First-principles data

Task: estimate the MS1 result for KScSe2 (P-3m1).
Answer: computed smallest direct gap 2.431 eV